Rb3PuF6 (No. 5) was studied in r2SCAN shifted to the HSE06 gap, where its static refractive index n(0) equals 1.44, its high-frequency dielectric constant ε∞ equals 2.08, its refractive index n (λ = 589 nm) equals 1.45, its long-wavelength birefringence equals 0.009, its birefringence at 589 nm equals 0.010 and its Abbe value equals 69.

Na2ErWO4(PO4) (No. 73) was studied in r2SCAN shifted to the HSE06 gap, where its static refractive index n(0) equals 1.70, its high-frequency dielectric constant ε∞ equals 2.91, its refractive index n (λ = 589 nm) equals 1.73, its long-wavelength birefringence equals 0.039, its birefringence at 589 nm equals 0.041 and its Abbe value equals 48.